{"formula": "Ag2In4Ni2Bi3Sb", "sg": "C2", "xc": "MACE-MPA-0 (machine-learned potential)", "remark": "doubtful: the cell and its end members may not have kept one structure", "energy of mixing from AgIn2NiBi2 and AgIn2NiSb2 in the F222 structure [meV/atom]": -3.091}
{"formula": "monoclinic Ag₂In₄Ni₂BiSb₃", "sg": "C2, monoclinic", "xc": "PBEsol", "remark": "doubtful: the cell and its end members may not have kept one structure", "energy of mixing from AgIn2NiBi2 and AgIn2NiSb2 in the F222 structure [meV/atom]": -3.124}